Computed values

We ran rev-vdW-DF2 on EtCp adsorbed on Si-terminated IrSi(011) (axes b < a < c) (remark: this method missed its lab check) and found that its formation energy (against CH4(g) and H2(g)) is 5.79 eV.